DFT results

Q: What does r2SCAN on r2SCAN+rVV10 geometries give for a vacuum-separated ZrO2 (101) slab containing 6 cation planes and constructed from the tetragonal structure (space group P42/nmc) (indexed on a 3.6 × 3.6 × 5.2 Å cell, with 2 H2O taken up on each face, doped with 1 Ge for Zr per 45 Å² cell, dopants in the middle layers) (remark: not checked against measurements; sensitive to the arrangement of H)?
A: The absolute change in vacuum-level offset upon doping is 0.01 eV.

Task: estimate the LDA on r2SCAN+rVV10 geometries result for a free-standing (101) film of 6 cation layers cut from tetragonal (P42/nmc) ZrO2 (indexed on a 3.6 × 3.6 × 5.2 Å cell, with 2 H2O taken up on each face, doped with 1 Si for Zr per 45 Å² cell, dopants in the middle layers) (remark: not checked against measurements; sensitive to the arrangement of H).
Answer: absolute change in vacuum-level offset upon doping 0.00 eV